* GaIrS3 (space group P21/m), at 600 K: r2SCAN+rVV10 third- to second-order force ratio F_3/F_2 in percent at classical thermal displacements 21, % of heat-carrying phonon scattering from 4ph processes 12, wave-like tunneling share of κ_L in percent 2
* UB₂O₆ (space group C2/c), electrons in the conduction band: HSE06 with spin–orbit coupling (remark: The electrons are so heavy that they may hop rather than move in bands, which the calculation assumes) thermopower at room temperature for a doping level of 1e+18 cm⁻³ -907 uV/K, thermopower at room temperature for a doping level of 1e+19 cm⁻³ -709 uV/K, thermopower at room temperature for a doping level of 1e+20 cm⁻³ -510 uV/K, thermopower at room temperature for a doping level of 1e+21 cm⁻³ -313 uV/K
* Ba2CdB6O12 (space group R-3), electrons: r2SCAN with spin–orbit coupling (S²σ/τ)_max at room temperature 3.1 ×10¹⁰ W/(m K² s), (S²σ/τ)_max at T = 600 K 8.6 ×10¹⁰ W/(m K² s), (S²σ/τ)_max at T = 900 K 15 ×10¹⁰ W/(m K² s)
* BiVO₄ (space group Cmcm): r2SCAN (remark: has imaginary modes) frequency of the most unstable phonon mode -153 cm⁻¹, high-frequency edge of the phonon DOS 954 cm⁻¹, highest zone-centre LO frequency 943 cm⁻¹